{"formula": "Ruddlesden-Popper Sr2TiO4 with 2 Hf for Ti in 4 formula units", "case": "lowest arrangement found, stress-free, space group P21/c, the ideal Ruddlesden-Popper cell's axes a ≤ b", "xc": "PBEsol on r²SCAN+rVV10 geometries", "remark": "this method missed its lab check", "aa component of the electronic dielectric tensor": 4.55, "high-frequency dielectric constant along b": 4.55, "high-frequency dielectric constant along c": 4.50}
{"formula": "Mg-doped polar orthorhombic HfO2 (Pca2₁) with Mg on 3.12% of cation sites and charge-compensating vacancies on 1.56% of O sites", "case": "film orientation (111), biaxial strain -1%, one Hf31MgO63 SQS, switching path: uniform, via tetragonal", "xc": "HSE06 on r²SCAN+rVV10 geometries", "remark": "not checked against measurements", "transition-state energy for polarization switching, relative to the initial polar state [meV per formula unit]": 63.2}
{"formula": "c-[C(C(CH2)2)CH(O)CHC(C)CHCH]* + O* → c-[C(C(CH)(CH2))CH(O)CHC(C)CHCH]* + OH* on Ru(0001)", "xc": "RPBE//rev-vdW-DF2", "ΔE‡ from the separately adsorbed reactants [eV]": 2.01}
{"formula": "Bi at the coincidence interface of Cu(111) with Ta-terminated WC-type TaN(0001)", "case": "most stable site, one solute atom per 0.66 nm², matched at 4:3 surface cells, rotated by 30°, TaN strained by -0.6% and -0.6%", "xc": "r²SCAN", "remark": "an idealized interface, with no sites tried inside the TaN", "smallest Bi-Cu spacing around the Bi solute [Å]": 2.50, "smallest Bi-Ta spacing around the Bi solute [Å]": 2.72, "Bader charge of the Bi solute [e]": -0.07, "Voronoi volume of the Bi solute [Å3]": 14.6}
{"formula": "rutile SnO2", "case": "F_O-V_Sn associate, charge -2, spin 1/2, about C1 symmetry, nucleus: Sn with 6 O at 2.03 to 2.07 Å, 3.95 Å from the atom with the most spin", "xc": "HSE06", "Voronoi spin population of the atom [electrons]": 0.000}
{"formula": "clean (110) surface of tungsten", "case": "reaction [C5H14NSi]* + AlMe3 → Me* + [C5H14NSi]AlMe2* (AlMe3 = trimethylaluminium) at a full inhibitor layer of (dimethylamino)trimethylsilane (bound by SiMe3(NMe2) → SiC5H14N* + ½ H2; 2.0 per nm²), 1.48 nm² periodic slab, gas held at 10 Pa", "xc": "transition-state theory on r²SCAN+rVV10", "remark": "not checked against measurements; from a constrained structure, not a true saddle; with estimated vibrations", "log10 of the forward prefactor in s⁻¹ at 250 °C, with the adsorbed state as the initial state": 9.7, "log10 of the rate constant from the adsorbed state in s⁻¹ at 250 °C": 8.9}
{"formula": "amorphous In-Zn mixed oxide with a molar In-to-Zn ratio of 1:3", "case": "O atom (bonded to 1 In and 3 Zn at 1.91 to 2.15 Å), quenched sample no. 1, free of defects", "xc": "LAK on r²SCAN geometries", "remark": "such values missed their lab check; a learned potential made the glass", "C_Q(¹⁷O) [MHz]": 2.68}
{"formula": "the reaction SiO* → O* + Si* on Si-terminated PtSi(011) (axes b < a < c)", "xc": "r²SCAN+rVV10//rev-vdW-DF2", "remark": "the same calculation in rev-vdW-DF2 missed its lab check", "Ea from the adsorbed reactant [eV]": 1.21, "TS energy vs. gas-phase reactant [eV]": -1.77}
{"formula": "Al", "sg": "#225", "case": "freestanding nanowire (growth direction [110], diameter 1.98 nm), 55 atoms per unit cell", "xc": "r²SCAN", "DOS at EF [states/(eV atom)]": 0.474}
{"formula": "pair of neutral Li and Ni atoms in vacuum", "case": "lowest electronic state found, relative to the separated-atom limit", "xc": "scalar-relativistic MP2", "remark": "not checked against measurements", "interaction potential at an internuclear distance of 0.3 Å [eV]": 713.4, "interaction potential at an internuclear distance of 0.35 Å [eV]": 480.3, "interaction potential at an internuclear distance of 0.4 Å [eV]": 336.6, "interaction potential at an internuclear distance of 0.45 Å [eV]": 243.8, "interaction potential at an internuclear distance of 0.5 Å [eV]": 181.0, "interaction potential at an internuclear distance of 0.6 Å [eV]": 102.9}
{"formula": "dissociation of CNH* into NH* and C* on Si-terminated C49 TiSi2(021) (lattice parameters a < c < b)", "xc": "harmonic transition-state theory on rev-vdW-DF2", "remark": "this method missed its lab check on barriers", "log10 of the forward rate constant in s⁻¹ at 200 °C": 6.0, "log10 of the forward rate constant in s⁻¹ at 300 °C": 7.2, "log10 of the forward rate constant in s⁻¹ at 400 °C": 8.1, "log10 of the backward rate constant in site⁻¹ s⁻¹ at 300 °C and unit coverages": -4.4}
{"formula": "amorphous indium gallium zinc oxide with an atomic ratio of In:Ga:Zn = 1:3:2", "case": "O atom (bonded to 2 Ga and 1 Zn; 3.10 Å from the defect) at an O vacancy holding one H (charge +1; as H on metal; the missing O was bonded to 3 Ga; nearest metals Ga at 1.7 Å, Ga at 2.0 Å, Ga at 2.2 Å, Ga at 3.5 Å and Ga at 3.5 Å)", "xc": "LAK on r²SCAN geometries", "remark": "such values missed their lab check; a learned potential made the glass", "C_Q(¹⁷O) [MHz]": 5.65}